crystal; symmetry; case; method; remark; result
normal spinel Al2MgO4; -; C_Al center; r2SCAN with HSE06 band edges; "such peaks were too low in GaN; this method missed its lab check on levels"; emission peak if radiative (hole capture at charge 0) 2.04 eV
monoclinic HfO4Zr; P2_1; Na_Zr center, an ordered alloy; r2SCAN with HSE06 band edges + a polaron self-interaction correction; "a charge may not be stable; such peaks were too low in GaN"; emission peak if radiative (electron capture at charge -2) 3.05 eV
cuprite (Cu2O); -; Al_Cu center; r2SCAN with HSE06 band edges; such peaks were too low in GaN; emission peak if radiative (hole capture at charge 0) 1.15 eV
beta-N4Si3; -; Pd_i center; r2SCAN with HSE06 band edges; "a lower state may be missing; such peaks were too low in GaN"; emission peak if radiative (electron capture at charge +1) 2.97 eV
AlSb; -; Fe_Al center; r2SCAN+rVV10 with HSE06 band edges; "such peaks were too low in GaN; this method missed its lab check on levels"; emission peak if radiative (electron capture at charge 0) 0.88 eV
monoclinic As2Te3; -; H_Te center, on the 4i site with 3 As neighbours at a mean 2.80 Å; r2SCAN+rVV10 with HSE06 band edges; "a lower state may be missing; such peaks were too low in GaN; this method missed its lab check on levels"; emission peak if radiative (hole capture at charge -1) 0.37 eV
4H-SiC; P63mc; interstitial Cl; r2SCAN with HSE06 band edges; "a lower state may be missing; a charge may not be stable; such peaks were too low in GaN"; emission peak if radiative (hole capture at charge -1) 2.56 eV
monoclinic As2Se3; P2_1/c; C_i center; r2SCAN+rVV10 with HSE06 band edges; "a lower state may be missing; such peaks were too low in GaN"; emission peak if radiative (hole capture at charge -1) 0.80 eV
ZrO2; Pca21; Al on Zr's site; r2SCAN with HSE06 band edges; "such peaks were too low in GaN; this method missed its lab check on levels"; emission peak if radiative (electron capture at charge 0) 3.12 eV
m-HfO2; -; Al_Hf center; r2SCAN with HSE06 band edges + a polaron self-interaction correction; "a charge may not be stable; such peaks were too low in GaN; this method missed its lab check on levels"; emission peak if radiative (electron capture at charge 0) 3.28 eV
beta-Ga2O3; C2/m; C_O center, on the 4i site with 3 Ga neighbours at a mean 1.87 Å; r2SCAN with HSE06 band edges; "a charge may not be stable; such peaks were too low in GaN"; emission peak if radiative (electron capture at charge +1) 0.86 eV
2H-Se2W; -; Sn_Se center; r2SCAN+rVV10 with HSE06 band edges; such peaks were too low in GaN; emission peak if radiative (electron capture at charge 0) 0.71 eV